First-principles data

When a Si atom (in Cl2HOSi; bonded to O and 2 Cl, and to O of the surface) of the adsorbed product of the step O-SiCl3* + H2O → O-SiCl2(OH)* + HCl (earlier: SiCl4 binds at O-H and loses Cl as HCl) on SiO2(101) (α-cristobalite, single SiOH: 4.9 nm⁻²) (surface coverage 0.61 nm⁻²) is calculated with HSE06 ΔSCF on r2SCAN+rVV10 geometries (remark: its lab check passed, but had no case like this; the product may have lower forms), the BE(Si 2p3/2) relative to E_vac of the surface prior to adsorption (single-line experimental calibration) is 109.16 eV and the Si 2p3/2 BE shift from the substrate signal is 0.47 eV. When a surface Si atom (bonded to 3 Si, and to O and Ru of the adsorbate; 1.2 Å below the adsorbate-free surface's top heavy atom) beside reacted RuO4 (split into O2Ru (on Si) and 2 × O (on Si)) on H-covered Si(100)-p(2×1) with all dimers doubly occupied (one H per dimer Si) (surface coverage 0.85 nm⁻²) is calculated with HSE06 ΔSCF on r2SCAN+rVV10 geometries (remark: its lab check passed, but had no case like this; other products may be lower), the BE(Si 2p3/2) relative to E_vac of the surface prior to adsorption (single-line experimental calibration) is 104.91 eV and the Si 2p3/2 BE shift from the substrate signal is 1.00 eV. We ran r2SCAN ΔSCF on r2SCAN+rVV10 geometries on a Si atom (in Cl4Si2; bonded to 2 Cl and Si, and to Ni of the surface) of reacted Si2Cl6 (split into Cl4Si2 (on Ni and Si) and 2 × Cl (on Si)) on bare, unpassivated NiSi(010) (space group No. 62, Pnma setting, b shortest) (surface coverage 0.89 nm⁻²) (remark: its lab check passed, but had no case like this; the thin slab distorts; the surface is metastable, as it has a lower form; other products may be lower) and found that its Si 2p3/2 XPS peak position on a Fermi-referenced binding-energy scale calibrated with one measured line is 100.69 eV, its Si 2p3/2 BE shift from the substrate signal is 1.12 eV, its Si 2p3/2 CLS in the initial-state approximation, relative to the substrate peak is 0.79 eV and its screening component of the substrate-referenced silicon 2p3/2 binding-energy shift is 0.33 eV. We ran HSE06 ΔSCF on r2SCAN+rVV10 geometries on a surface Si atom (bonded to 3 N, and to C of the adsorbate; 0.9 Å below the adsorbate-free surface's top heavy atom) beside reacted C2H4 (inserted into a surface Si-N bond) on amorphous Si3N4 (NH2: 4.3 nm⁻², NH: 4.3 nm⁻²) (surface coverage 0.86 nm⁻²) (remark: its lab check passed, but had no case like this; one small patch, and a learned potential made the glass; the surface is metastable, as it has a lower form; other products may be lower) and found that its BE(Si 2p3/2) relative to E_vac of the surface prior to adsorption (single-line experimental calibration) is 105.31 eV and its Si 2p3/2 BE shift from the substrate signal is 0.05 eV. When a surface Si atom (bonded to 3 Co and 2 Si, and to Cl and Zr of the adsorbate; 0.1 Å below the adsorbate-free surface's top heavy atom; one of 2 alike) beside reacted ZrCl4 (split into Cl3Zr (on Co and Si) and Cl (on Co and Si)) on clean CoSi2(111) with the surface stacking sequence Si/Co/Si (surface coverage 0.91 nm⁻²) is calculated with r2SCAN ΔSCF on r2SCAN+rVV10 geometries (remark: its lab check passed, but had no case like this; other products may be lower), the Si 2p3/2 XPS peak position on a Fermi-referenced binding-energy scale calibrated with one measured line is 99.50 eV, the Si 2p3/2 BE shift from the substrate signal is 0.11 eV, the Si 2p3/2 CLS in the initial-state approximation, relative to the substrate peak is 0.16 eV and the screening component of the substrate-referenced silicon 2p3/2 binding-energy shift is -0.05 eV. We ran r2SCAN ΔSCF on r2SCAN+rVV10 geometries on a surface Si atom (bonded to 2 Si and 4 Ti, and to Mo of the adsorbate; 0.1 Å below the adsorbate-free surface's top heavy atom; one of 2 alike) beside reacted MoF6 (split into F4Mo (on Si and Ti) and 2 × F (on Ti)) on clean C54 TiSi2(001) surface (surface coverage 0.64 nm⁻²) (remark: its lab check passed, but had no case like this; the thin slab distorts; the surface is metastable, as it has a lower form; other products may be lower) and found that its Si 2p3/2 XPS peak position on a Fermi-referenced binding-energy scale calibrated with one measured line is 99.12 eV, its Si 2p3/2 BE shift from the substrate signal is 0.14 eV, its Si 2p3/2 CLS in the initial-state approximation, relative to the substrate peak is 0.17 eV and its screening component of the substrate-referenced silicon 2p3/2 binding-energy shift is -0.03 eV.